Relaxed structures from a DFT study of interstitial Li at the C core of the basal 90° Shockley partial in SiC (P63mc)

They can include metastable forms and reference structures, such as a clean host or a free molecule. Learned potentials proposed many of the starting structures, and made any amorphous part.

The defect in the dipole's cell (C448LiSi448, charge -2, net moment 1 μB), relaxed in r2SCAN:
897
Lattice="19.5527 -20.1928 -1.5565 17.7566 20.1928 1.5522 0 0 12.3107" pbc="T T T"
Si 8.955 -2.378 -0.137
C 17.566 -17.966 -0.016
Si 19.361 -17.346 -0.012
C 19.447 -15.45 -0.012
Si 15.936 -14.794 -0.012
Si 21.24 -14.828 -0.011
C 15.967 -12.904 -0.011
C 21.279 -12.923 -0.012
Si 14.204 -12.271 -0.01
Si 19.51 -12.29 -0.011
Si 24.851 -12.321 -0.016
C 14.203 -10.399 -0.009
C 19.519 -10.397 -0.01
C 24.864 -10.404 -0.012
Si 12.427 -9.783 -0.008
Si 17.741 -9.765 -0.01
Si 23.083 -9.762 -0.011
Si 28.43 -9.771 -0.013
C 12.411 -7.912 -0.01
C 17.722 -7.873 -0.009
C 23.076 -7.849 -0.009
C 28.438 -7.838 -0.007
Si 8.879 -7.344 -0.021
Si 14.17 -7.276 -0.008
Si 19.491 -7.243 -0.009
Si 24.857 -7.205 -0.007
Si 30.23 -7.213 -0.016
C 8.883 -5.499 -0.04
C 14.134 -5.403 -0.006
C 19.443 -5.353 -0.009
C 24.83 -5.291 -0.003
C 30.254 -5.294 -0.02
Si 10.639 -4.88 -0.004
Si 5.391 -4.808 -0.016
Si 15.877 -4.745 -0.006
Si 21.206 -4.709 -0.01
Si 32.074 -4.694 -0.012
Si 26.618 -4.624 0.031
C 10.646 -3.053 0.007
C 5.448 -2.939 -0.021
C 15.788 -2.856 -0.003
C 21.1 -2.814 -0.014
C 32.152 -2.787 -0.018
Si 3.752 -2.234 -0.003
Si 14 -2.247 -0.001
Si 19.282 -2.199 -0.011
Si 24.648 -2.119 0.012
Si 30.368 -2.11 -0.029
C 13.819 -0.36 0.009
C 3.916 -0.34 0.009
C 19.095 -0.313 -0.016
C 35.98 -0.306 -0.011
C 26.565 -2.688 0.091
Si 12.006 0.228 0.06
Si 5.763 0.253 0.064
Si 27.171 0.538 0.37
Si 9.381 0.187 1.308
C 8.035 -3.008 1.393
Si 25.084 0.535 1.404
C 20.216 -17.982 1.53
C 22.112 -15.469 1.529
C 16.8 -15.432 1.526
Si 23.918 -14.862 1.527
Si 18.581 -14.81 1.526
C 13.324 -12.88 1.53
C 18.619 -12.913 1.527
C 23.949 -12.944 1.525
Si 16.854 -12.28 1.527
Si 22.177 -12.301 1.527
C 11.548 -10.406 1.532
C 16.858 -10.397 1.528
C 22.189 -10.398 1.528
C 27.538 -10.417 1.526
Si 9.771 -9.799 1.532
Si 15.083 -9.772 1.53
Si 20.408 -9.765 1.529
Si 25.759 -9.764 1.527
C 9.763 -7.937 1.524
C 15.064 -7.892 1.529
C 20.392 -7.864 1.53
C 25.76 -7.838 1.531
Si 11.528 -7.314 1.537
Si 16.825 -7.255 1.53
Si 22.168 -7.23 1.53
Si 27.546 -7.195 1.536
C 6.244 -5.455 1.522
C 11.511 -5.457 1.543
C 16.781 -5.373 1.531
C 22.122 -5.335 1.531
C 27.554 -5.273 1.547
Si 8.012 -4.86 1.476
Si 13.248 -4.784 1.537
Si 18.534 -4.728 1.53
Si 23.894 -4.68 1.534
Si 29.38 -4.661 1.533
C 2.86 -2.872 1.537
C 13.194 -2.898 1.544
C 18.435 -2.836 1.528
C 23.783 -2.785 1.535
C 29.449 -2.763 1.533
Si 6.326 -2.303 1.508
Si 11.425 -2.318 1.524
Si 16.636 -2.215 1.532
Si 21.948 -2.177 1.532
Si 33.105 -2.176 1.526
C 1.294 -0.319 1.542
C 16.472 -0.329 1.523
C 21.709 -0.295 1.529
C 33.342 -0.282 1.499
Si 14.675 0.293 1.529
Si 19.911 0.327 1.536
Si 35.144 0.334 1.522
Si 29.919 0.394 1.524
C 8.966 2.078 1.453
C 3.331 2.192 1.544
C 14.418 2.187 1.533
C 19.736 2.22 1.539
Si 10.768 2.738 1.524
Si 5.17 2.79 1.542
Si 16.176 2.827 1.536
Si 21.476 2.865 1.539
Si 31.853 2.895 1.543
C 5.238 4.697 1.538
C 10.69 4.65 1.533
C 16.082 4.719 1.54
C 21.402 4.75 1.545
C 31.917 4.781 1.543
Si 7.054 5.288 1.524
Si 12.471 5.309 1.539
Si 17.846 5.358 1.541
Si 28.426 5.462 1.55
C 7.074 7.22 1.534
C 12.443 7.223 1.541
C 17.803 7.252 1.544
C 28.426 7.325 1.546
Si 10.651 7.842 1.541
Si 16.015 7.87 1.543
Si 21.343 7.889 1.547
C 10.655 9.765 1.544
C 16.005 9.764 1.544
C 21.327 9.765 1.546
C 26.642 9.778 1.546
Si 14.226 10.397 1.545
Si 19.555 10.396 1.545
Si 24.865 10.388 1.546
C 14.245 12.305 1.547
C 19.564 12.284 1.546
C 24.862 12.251 1.543
Si 16.033 12.927 1.547
Si 21.34 12.9 1.545
C 16.083 14.82 1.549
C 21.372 14.776 1.545
Si 17.879 15.448 1.549
Si 16.238 17.992 1.549
Si 27.659 -2.096 1.608
C 6.415 -0.491 1.561
C 11.254 -0.405 1.596
Si 3.102 0.296 1.551
C 30.078 2.288 1.558
C 24.913 2.386 1.552
Si 26.663 2.993 1.602
C 26.666 4.848 1.575
Si 23.15 5.406 1.553
C 23.12 7.283 1.55
Si 26.65 7.921 1.553
C 17.98 17.343 1.552
C 28.151 -0.241 1.739
C 8.59 -0.58 2.773
C 8.876 -5.466 3.039
Si 8.755 -2.414 2.97
Si 24.687 -2.123 3.044
C 30.809 -0.251 3.015
C 24.419 -0.239 3
Si 22.564 0.359 3.048
Si 7.942 2.677 3.009
C 7.955 4.622 3.041
C 17.562 -17.965 3.063
Si 19.358 -17.344 3.066
C 19.445 -15.448 3.065
Si 15.946 -14.78 3.066
Si 21.238 -14.827 3.065
C 15.973 -12.895 3.068
C 21.278 -12.922 3.065
Si 14.206 -12.272 3.07
Si 19.509 -12.29 3.066
Si 24.855 -12.323 3.061
C 14.205 -10.4 3.07
C 19.518 -10.397 3.068
C 24.865 -10.405 3.066
Si 12.429 -9.785 3.071
Si 17.74 -9.766 3.069
Si 23.084 -9.763 3.067
Si 28.43 -9.77 3.067
C 12.417 -7.918 3.071
C 17.721 -7.875 3.07
C 23.076 -7.85 3.069
C 28.438 -7.837 3.075
Si 8.88 -7.323 3.057
Si 14.174 -7.279 3.069
Si 19.489 -7.243 3.07
Si 24.858 -7.206 3.069
Si 30.23 -7.213 3.076
C 14.143 -5.409 3.068
C 19.44 -5.355 3.071
C 24.833 -5.294 3.07
C 30.256 -5.294 3.084
Si 5.4 -4.803 3.069
Si 10.623 -4.81 3.07
Si 15.884 -4.746 3.071
Si 21.204 -4.711 3.07
Si 32.08 -4.702 3.074
Si 26.621 -4.626 3.076
C 5.473 -2.935 3.069
C 10.585 -2.932 3.074
C 15.806 -2.858 3.071
C 21.092 -2.819 3.07
C 32.171 -2.806 3.078
C 26.573 -2.692 3.079
Si 3.766 -2.236 3.074
Si 14.023 -2.241 3.081
Si 19.277 -2.201 3.073
Si 30.406 -2.114 3.07
C 13.908 -0.353 3.06
C 3.909 -0.344 3.091
C 19.072 -0.317 3.07
C 35.975 -0.304 3.073
Si 5.737 0.232 3.071
Si 0.481 0.317 3.091
Si 12.129 0.276 3.13
Si 17.274 0.309 3.078
Si 32.552 0.36 3.051
C 6.057 2.132 3.058
C 11.73 2.144 3.069
C 17.085 2.204 3.078
C 22.361 2.246 3.081
C 32.702 2.255 3.075
C 27.525 2.378 3.148
Si 2.481 2.822 3.09
Si 13.49 2.806 3.08
Si 18.834 2.843 3.077
Si 24.074 2.93 3.102
Si 34.478 2.87 3.074
Si 29.274 3.001 3.093
C 13.398 4.697 3.078
C 18.749 4.731 3.08
C 24.034 4.802 3.102
C 29.298 4.853 3.084
Si 9.759 5.256 3.073
Si 15.169 5.342 3.081
Si 20.505 5.374 3.083
Si 25.784 5.448 3.109
Si 31.068 5.44 3.082
C 9.757 7.197 3.078
C 15.128 7.243 3.082
C 20.466 7.262 3.084
C 25.77 7.313 3.095
Si 7.977 7.848 3.075
Si 13.332 7.853 3.083
Si 18.685 7.879 3.083
Si 23.994 7.908 3.089
Si 29.309 7.925 3.086
C 13.33 9.763 3.084
C 18.67 9.765 3.084
C 23.982 9.772 3.085
Si 11.55 10.41 3.083
Si 16.896 10.398 3.084
Si 22.209 10.394 3.084
C 11.563 12.337 3.086
C 16.912 12.295 3.085
C 22.211 12.27 3.084
Si 13.361 12.946 3.085
Si 18.693 12.919 3.085
Si 23.985 12.877 3.08
C 13.402 14.847 3.085
C 18.74 14.805 3.087
Si 20.527 15.431 3.086
Si 15.212 15.464 3.087
C 15.312 17.362 3.087
Si 18.889 17.979 3.091
Li 10.326 -0.902 3.239
Si 27.873 0.565 3.442
Si 8.324 0.164 4.467
Si 29.963 0.541 4.471
C 8.803 2.055 4.547
C 20.216 -17.979 4.602
Si 22.032 -17.366 4.604
C 22.112 -15.466 4.602
C 16.797 -15.433 4.604
Si 23.919 -14.861 4.597
Si 18.579 -14.81 4.604
C 13.32 -12.886 4.609
C 18.618 -12.912 4.605
C 23.95 -12.944 4.599
Si 16.854 -12.279 4.607
Si 22.177 -12.301 4.602
C 11.548 -10.405 4.609
C 16.858 -10.396 4.609
C 22.189 -10.398 4.605
C 27.537 -10.418 4.602
Si 9.772 -9.797 4.605
Si 15.082 -9.77 4.609
Si 20.408 -9.764 4.607
Si 25.76 -9.763 4.604
C 9.764 -7.936 4.595
C 15.063 -7.889 4.61
C 20.393 -7.862 4.608
C 25.759 -7.836 4.609
Si 11.525 -7.302 4.603
Si 16.824 -7.254 4.61
Si 22.17 -7.227 4.608
Si 27.542 -7.186 4.614
C 6.243 -5.464 4.605
C 11.51 -5.441 4.6
C 16.778 -5.372 4.613
C 22.129 -5.329 4.609
C 27.532 -5.249 4.626
Si 8.006 -4.862 4.586
Si 13.259 -4.789 4.61
Si 18.531 -4.727 4.611
Si 23.905 -4.673 4.607
Si 29.335 -4.611 4.609
C 8.023 -3.025 4.551
C 2.873 -2.867 4.621
C 13.224 -2.93 4.613
C 18.429 -2.836 4.613
C 23.816 -2.769 4.599
C 29.331 -2.635 4.605
Si 6.349 -2.279 4.604
Si 16.629 -2.217 4.619
Si 21.958 -2.175 4.603
Si 33.116 -2.177 4.608
C 11.458 -0.477 4.611
C 6.486 -0.398 4.616
C 1.329 -0.319 4.637
C 16.453 -0.332 4.627
C 21.708 -0.295 4.579
C 33.344 -0.284 4.606
Si 14.642 0.282 4.643
Si 19.907 0.326 4.601
Si 35.143 0.336 4.615
Si 25.124 0.385 4.6
C 3.356 2.185 4.631
C 14.415 2.181 4.622
C 19.73 2.219 4.616
C 24.961 2.284 4.633
C 30.136 2.392 4.621
Si 10.697 2.63 4.6
Si 5.206 2.757 4.627
Si 16.171 2.822 4.62
Si 21.468 2.865 4.617
Si 31.886 2.938 4.616
C 10.662 4.598 4.609
C 5.252 4.676 4.62
C 16.082 4.715 4.619
C 21.399 4.751 4.622
C 31.936 4.81 4.619
Si 7.065 5.273 4.599
Si 12.453 5.282 4.617
Si 17.845 5.356 4.621
Si 23.143 5.418 4.629
Si 28.425 5.452 4.633
C 7.078 7.211 4.61
C 12.436 7.209 4.619
C 17.803 7.251 4.622
C 23.116 7.291 4.627
C 28.425 7.319 4.626
Si 10.65 7.841 4.616
Si 16.015 7.869 4.622
Si 21.34 7.892 4.624
Si 26.651 7.921 4.631
C 10.655 9.765 4.62
C 16.005 9.764 4.623
C 21.325 9.767 4.623
C 26.642 9.779 4.623
Si 14.226 10.399 4.622
Si 19.555 10.398 4.623
Si 24.867 10.393 4.622
C 14.245 12.308 4.624
C 19.565 12.286 4.624
C 24.864 12.26 4.619
Si 16.034 12.928 4.624
Si 21.341 12.903 4.623
C 16.084 14.822 4.625
C 21.377 14.78 4.623
Si 17.882 15.45 4.627
C 17.983 17.346 4.632
Si 16.238 17.993 4.629
Si 11.474 -2.296 4.654
Si 27.381 -2.068 4.673
Si 3.163 0.29 4.658
Si 26.669 2.975 4.676
C 26.663 4.835 4.651
C 26.897 -0.235 4.8
C 8.844 -0.571 5.973
C 17.565 -17.965 6.137
Si 19.359 -17.342 6.139
C 19.446 -15.448 6.142
Si 15.935 -14.793 6.143
Si 21.238 -14.826 6.14
C 15.966 -12.903 6.145
C 21.278 -12.921 6.142
Si 14.203 -12.27 6.146
Si 19.51 -12.289 6.143
Si 24.852 -12.319 6.137
C 14.202 -10.398 6.147
C 19.518 -10.396 6.145
C 24.864 -10.403 6.143
Si 12.426 -9.78 6.147
Si 17.741 -9.764 6.147
Si 23.083 -9.761 6.144
Si 28.43 -9.771 6.142
C 12.41 -7.909 6.146
C 17.721 -7.873 6.148
C 23.076 -7.849 6.147
C 28.438 -7.838 6.148
Si 8.882 -7.338 6.133
Si 19.49 -7.242 6.148
Si 24.857 -7.204 6.148
Si 30.23 -7.213 6.139
C 8.885 -5.496 6.117
C 19.442 -5.353 6.15
C 30.254 -5.294 6.135
Si 5.402 -4.805 6.144
Si 10.631 -4.829 6.141
Si 21.205 -4.709 6.147
Si 32.073 -4.694 6.143
C 10.616 -2.984 6.146
C 5.476 -2.923 6.149
C 21.098 -2.814 6.145
C 32.151 -2.787 6.137
Si 8.869 -2.339 6.069
Si 30.367 -2.11 6.126
C 24.241 -0.264 6.104
C 35.988 -0.305 6.146
C 30.629 -0.217 6.078
Si 22.499 0.349 6.129
Si 32.483 0.371 6.122
Si 7.961 2.692 6.123
C 7.958 4.633 6.14
Si 9.761 5.26 6.145
Si 14.17 -7.275 6.151
C 14.134 -5.405 6.156
C 24.83 -5.291 6.153
Si 15.876 -4.744 6.153
Si 26.618 -4.623 6.187
C 15.791 -2.856 6.16
C 26.565 -2.688 6.246
Si 3.777 -2.234 6.167
Si 14.001 -2.239 6.163
Si 19.278 -2.199 6.151
Si 24.647 -2.119 6.167
C 13.824 -0.358 6.197
C 4.026 -0.349 6.219
C 19.081 -0.313 6.154
Si 11.97 0.219 6.164
Si 0.48 0.32 6.16
Si 17.266 0.309 6.169
C 6.1 2.124 6.188
C 11.695 2.122 6.151
C 17.082 2.203 6.163
C 22.352 2.245 6.151
C 32.688 2.257 6.153
C 27.515 2.355 6.227
Si 13.464 2.781 6.154
Si 18.833 2.84 6.158
Si 24.069 2.935 6.155
Si 29.266 2.95 6.175
Si 34.472 2.868 6.155
C 13.388 4.683 6.156
C 18.748 4.729 6.16
C 24.031 4.803 6.16
C 29.292 4.822 6.17
Si 15.161 5.333 6.156
Si 20.504 5.373 6.162
Si 25.784 5.446 6.183
Si 31.061 5.429 6.16
C 9.759 7.2 6.154
C 15.125 7.238 6.158
C 20.465 7.261 6.163
C 25.77 7.312 6.171
Si 7.977 7.848 6.15
Si 13.332 7.851 6.156
Si 18.684 7.878 6.161
Si 23.994 7.908 6.166
Si 29.309 7.927 6.163
C 13.331 9.76 6.159
C 18.67 9.764 6.162
C 23.982 9.772 6.162
Si 11.552 10.406 6.16
Si 16.896 10.398 6.162
Si 22.209 10.393 6.162
C 11.569 12.326 6.164
C 16.912 12.296 6.163
C 22.211 12.269 6.161
Si 13.363 12.943 6.165
Si 18.694 12.919 6.163
Si 23.985 12.873 6.159
C 13.408 14.843 6.167
C 18.742 14.807 6.164
Si 20.532 15.435 6.165
Si 15.216 15.463 6.166
C 15.319 17.361 6.168
Si 18.9 17.98 6.173
Si 5.958 0.211 6.267
Si 27.171 0.538 6.525
Si 9.31 0.193 7.475
C 8.04 -3.076 7.601
Si 25.085 0.535 7.558
C 8.961 2.106 7.631
C 20.211 -17.979 7.679
Si 22.025 -17.363 7.68
C 22.109 -15.464 7.679
C 16.8 -15.431 7.681
Si 23.915 -14.856 7.674
Si 18.58 -14.809 7.68
C 13.324 -12.88 7.685
C 18.619 -12.912 7.682
C 23.949 -12.94 7.677
Si 16.854 -12.28 7.683
Si 22.176 -12.299 7.68
C 11.547 -10.407 7.687
C 16.858 -10.397 7.684
C 22.189 -10.397 7.683
C 27.537 -10.415 7.681
Si 9.771 -9.799 7.686
Si 15.082 -9.771 7.686
Si 20.407 -9.764 7.684
Si 25.759 -9.762 7.682
C 9.762 -7.939 7.679
C 15.063 -7.891 7.687
C 20.392 -7.864 7.686
C 25.76 -7.837 7.686
Si 11.522 -7.304 7.686
Si 16.823 -7.254 7.688
Si 22.168 -7.23 7.686
Si 27.546 -7.195 7.691
C 6.239 -5.469 7.683
C 11.499 -5.443 7.688
C 16.777 -5.371 7.691
C 22.122 -5.334 7.687
C 27.554 -5.273 7.702
Si 8.015 -4.89 7.651
Si 13.233 -4.77 7.688
Si 18.53 -4.726 7.689
Si 23.894 -4.68 7.689
Si 29.38 -4.661 7.688
C 2.866 -2.875 7.696
C 13.158 -2.885 7.697
C 18.425 -2.834 7.691
C 23.783 -2.785 7.691
C 29.449 -2.763 7.688
Si 6.362 -2.362 7.707
Si 11.369 -2.279 7.687
Si 16.62 -2.213 7.698
Si 21.948 -2.177 7.688
Si 33.104 -2.176 7.68
C 11.139 -0.406 7.737
C 1.315 -0.319 7.699
C 16.422 -0.329 7.717
C 21.709 -0.294 7.685
C 33.34 -0.282 7.652
Si 3.133 0.296 7.708
Si 14.588 0.283 7.736
Si 19.911 0.328 7.695
Si 35.14 0.335 7.672
Si 29.918 0.394 7.679
C 3.338 2.192 7.7
C 14.394 2.179 7.707
C 19.736 2.22 7.696
C 30.078 2.288 7.713
C 24.914 2.387 7.706
Si 10.747 2.74 7.68
Si 5.18 2.779 7.696
Si 16.159 2.819 7.7
Si 21.476 2.866 7.695
Si 31.852 2.895 7.698
C 5.243 4.69 7.692
C 10.69 4.654 7.691
C 16.074 4.712 7.697
C 21.402 4.75 7.701
C 26.666 4.848 7.73
C 31.917 4.781 7.698
Si 7.056 5.293 7.672
Si 12.468 5.305 7.694
Si 17.841 5.354 7.698
Si 23.15 5.406 7.708
Si 28.426 5.462 7.705
C 7.074 7.223 7.688
C 12.444 7.221 7.697
C 17.8 7.25 7.699
C 23.12 7.283 7.705
C 28.425 7.325 7.701
Si 10.652 7.841 7.694
Si 16.012 7.866 7.698
Si 21.342 7.888 7.701
Si 26.651 7.922 7.707
C 10.655 9.765 7.699
C 16.004 9.762 7.7
C 21.326 9.764 7.7
C 26.643 9.78 7.699
Si 14.226 10.397 7.7
Si 19.556 10.397 7.7
Si 24.866 10.39 7.7
C 14.245 12.304 7.702
C 19.566 12.285 7.701
C 24.863 12.254 7.697
Si 16.034 12.927 7.702
Si 21.342 12.902 7.7
C 16.085 14.82 7.704
C 21.379 14.78 7.702
Si 17.882 15.448 7.704
C 17.986 17.343 7.708
Si 16.242 17.992 7.705
Si 27.659 -2.096 7.763
Si 26.663 2.994 7.757
C 28.15 -0.241 7.894
C 6.704 -0.535 7.956
C 8.251 -0.538 8.777
Si 8.782 -2.359 9.112
C 17.561 -17.965 9.217
Si 19.356 -17.343 9.219
C 19.444 -15.448 9.22
Si 15.946 -14.781 9.222
Si 21.237 -14.825 9.219
C 15.973 -12.896 9.223
C 21.277 -12.921 9.22
Si 14.206 -12.272 9.225
Si 19.508 -12.289 9.222
Si 24.852 -12.32 9.216
C 14.204 -10.401 9.225
C 19.518 -10.397 9.223
C 24.865 -10.404 9.221
Si 12.429 -9.785 9.224
Si 17.74 -9.766 9.224
Si 23.083 -9.762 9.222
Si 28.43 -9.77 9.222
C 12.414 -7.917 9.22
C 17.721 -7.874 9.226
C 23.076 -7.849 9.224
C 28.438 -7.837 9.231
Si 8.88 -7.339 9.218
Si 14.169 -7.274 9.223
Si 19.489 -7.243 9.225
Si 24.858 -7.206 9.224
Si 30.23 -7.213 9.232
C 8.874 -5.491 9.206
C 14.131 -5.4 9.224
C 19.44 -5.354 9.227
C 24.833 -5.294 9.225
C 30.256 -5.294 9.239
Si 5.396 -4.818 9.23
Si 10.608 -4.819 9.216
Si 15.872 -4.741 9.227
Si 21.203 -4.711 9.226
Si 32.08 -4.702 9.229
Si 26.621 -4.626 9.231
C 5.465 -2.948 9.243
C 10.562 -2.933 9.228
C 15.774 -2.85 9.233
C 21.091 -2.818 9.226
C 32.171 -2.806 9.232
C 26.574 -2.692 9.234
Si 3.761 -2.249 9.237
Si 13.973 -2.241 9.238
Si 19.275 -2.199 9.228
Si 24.689 -2.123 9.199
Si 30.405 -2.114 9.224
C 19.07 -0.315 9.226
C 30.809 -0.251 9.169
C 35.966 -0.304 9.22
C 24.423 -0.239 9.155
Si 0.467 0.32 9.231
Si 17.269 0.312 9.236
Si 22.569 0.36 9.202
Si 32.551 0.36 9.205
C 6.05 2.129 9.229
C 17.085 2.206 9.234
C 22.363 2.246 9.235
C 32.701 2.255 9.23
Si 7.935 2.708 9.156
Si 13.456 2.776 9.245
Si 18.834 2.844 9.232
Si 34.477 2.871 9.228
Si 29.274 3.001 9.248
C 7.947 4.639 9.199
C 13.38 4.679 9.237
C 18.748 4.731 9.236
C 29.298 4.853 9.239
Si 9.755 5.266 9.224
Si 15.158 5.331 9.237
Si 20.504 5.375 9.238
Si 31.068 5.439 9.238
C 9.756 7.201 9.233
C 15.123 7.236 9.238
C 20.465 7.262 9.24
C 25.771 7.313 9.249
Si 7.975 7.851 9.23
Si 13.33 7.853 9.237
Si 18.683 7.878 9.238
Si 23.994 7.907 9.244
Si 29.309 7.925 9.241
C 13.329 9.762 9.239
C 18.67 9.764 9.238
C 23.982 9.77 9.239
Si 11.549 10.41 9.238
Si 16.895 10.397 9.239
Si 22.208 10.391 9.239
C 11.563 12.337 9.241
C 16.912 12.294 9.24
C 22.209 12.265 9.239
Si 13.36 12.945 9.24
Si 18.694 12.917 9.24
Si 23.982 12.868 9.236
C 13.402 14.847 9.24
C 18.741 14.804 9.242
Si 20.529 15.428 9.242
Si 15.212 15.464 9.241
C 15.31 17.362 9.24
Si 18.894 17.978 9.246
C 3.928 -0.351 9.255
C 13.715 -0.362 9.291
Si 5.732 0.231 9.309
Si 11.816 0.219 9.323
C 11.669 2.12 9.252
C 27.525 2.378 9.303
Si 24.076 2.931 9.256
C 24.035 4.802 9.257
Si 25.785 5.448 9.264
Si 27.873 0.565 9.598
Si 8.285 0.196 10.538
Si 29.963 0.541 10.627
C 11.504 -5.454 10.749
Si 8.009 -4.862 10.736
C 8.036 -3.007 10.701
C 21.715 -0.294 10.731
Si 19.918 0.328 10.749
C 8.779 2.07 10.696
C 20.211 -17.98 10.757
Si 22.024 -17.363 10.76
C 22.109 -15.464 10.757
C 16.798 -15.434 10.76
Si 23.914 -14.854 10.754
Si 18.58 -14.811 10.761
C 13.321 -12.887 10.764
C 18.619 -12.913 10.761
C 23.948 -12.939 10.755
Si 16.854 -12.28 10.763
Si 22.176 -12.3 10.759
C 11.549 -10.407 10.764
C 16.857 -10.397 10.764
C 22.189 -10.397 10.761
C 27.536 -10.417 10.758
Si 9.771 -9.803 10.763
Si 15.082 -9.77 10.763
Si 20.408 -9.763 10.762
Si 25.759 -9.762 10.761
C 9.764 -7.945 10.755
C 15.061 -7.888 10.763
C 20.394 -7.862 10.763
C 25.759 -7.836 10.764
Si 11.525 -7.313 10.754
Si 16.823 -7.253 10.764
Si 22.171 -7.227 10.763
Si 27.542 -7.186 10.77
C 6.246 -5.468 10.763
C 16.775 -5.37 10.765
C 22.13 -5.329 10.764
C 27.532 -5.25 10.781
Si 13.243 -4.788 10.764
Si 18.529 -4.726 10.765
Si 23.906 -4.673 10.762
Si 29.335 -4.611 10.765
C 2.854 -2.873 10.769
C 13.177 -2.91 10.773
C 18.423 -2.835 10.766
C 23.818 -2.769 10.753
C 29.332 -2.635 10.76
Si 11.398 -2.356 10.791
Si 6.344 -2.297 10.781
Si 16.62 -2.214 10.767
Si 21.961 -2.175 10.756
Si 33.115 -2.177 10.762
Si 27.381 -2.068 10.829
C 1.294 -0.318 10.772
C 16.433 -0.329 10.77
C 33.341 -0.284 10.759
Si 3.102 0.3 10.787
Si 14.614 0.287 10.781
Si 35.139 0.336 10.767
Si 25.125 0.385 10.755
C 3.336 2.193 10.776
C 14.414 2.182 10.773
C 19.735 2.221 10.767
C 24.961 2.284 10.788
C 30.136 2.391 10.777
Si 10.678 2.668 10.765
Si 5.18 2.786 10.776
Si 16.172 2.824 10.772
Si 21.471 2.866 10.771
Si 31.887 2.937 10.772
Si 26.67 2.975 10.831
C 10.652 4.612 10.771
C 5.242 4.693 10.769
C 16.079 4.715 10.774
C 21.4 4.752 10.776
C 26.664 4.835 10.806
C 31.937 4.81 10.774
Si 7.058 5.283 10.755
Si 12.449 5.286 10.772
Si 17.845 5.356 10.775
Si 23.144 5.419 10.783
Si 28.426 5.451 10.788
C 7.076 7.216 10.767
C 12.434 7.211 10.774
C 17.802 7.251 10.777
C 23.117 7.291 10.782
C 28.426 7.318 10.782
Si 10.648 7.843 10.773
Si 16.013 7.867 10.775
Si 21.34 7.892 10.779
Si 26.651 7.919 10.786
C 10.654 9.766 10.776
C 16.005 9.763 10.777
C 21.325 9.765 10.778
C 26.643 9.776 10.778
Si 14.226 10.399 10.777
Si 19.554 10.396 10.778
Si 24.866 10.387 10.778
C 14.244 12.307 10.779
C 19.563 12.283 10.779
C 24.863 12.252 10.775
Si 16.033 12.927 10.779
Si 21.34 12.898 10.778
C 16.082 14.821 10.78
C 21.373 14.773 10.78
Si 17.879 15.449 10.78
C 17.978 17.344 10.781
Si 16.233 17.992 10.779
C 6.515 -0.403 10.857
C 11.011 -0.529 11.001
C 26.898 -0.235 10.956
C 9.453 -0.556 11.753
C 30.63 -0.217 12.234
C 24.243 -0.264 12.259
Si 0.467 0.319 12.313
Si 17.288 0.313 12.299
Si 22.501 0.349 12.283
Si 32.484 0.37 12.278
C 6.053 2.149 12.324
C 11.703 2.121 12.296
C 17.091 2.206 12.308
C 22.353 2.245 12.306
C 32.69 2.256 12.309
Si 7.932 2.694 12.276
Si 13.477 2.792 12.304
Si 18.839 2.843 12.309
Si 24.069 2.935 12.31
Si 29.266 2.949 12.331
Si 34.474 2.867 12.311
C 7.95 4.631 12.297
C 13.388 4.688 12.31
C 18.751 4.731 12.313
C 24.031 4.804 12.315
C 29.292 4.822 12.325
Si 9.754 5.265 12.307
Si 15.164 5.337 12.311
Si 20.507 5.374 12.316
Si 25.784 5.446 12.338
Si 31.062 5.428 12.316
C 9.755 7.202 12.311
C 15.125 7.24 12.314
C 20.466 7.262 12.318
C 25.77 7.311 12.326
Si 7.974 7.851 12.308
Si 13.332 7.853 12.312
Si 18.685 7.878 12.316
Si 23.994 7.906 12.322
Si 29.31 7.926 12.318
C 13.331 9.761 12.314
C 18.67 9.764 12.317
C 23.982 9.77 12.318
Si 11.551 10.406 12.316
Si 16.895 10.397 12.316
Si 22.209 10.392 12.317
C 11.569 12.326 12.319
C 16.91 12.295 12.318
C 22.211 12.267 12.317
Si 13.363 12.943 12.32
Si 18.692 12.917 12.318
Si 23.986 12.868 12.315
C 13.408 14.843 12.322
C 18.737 14.804 12.319
Si 20.523 15.429 12.319
Si 15.214 15.463 12.32
C 15.317 17.361 12.321
Si 18.884 17.978 12.322
C 27.514 2.355 12.383
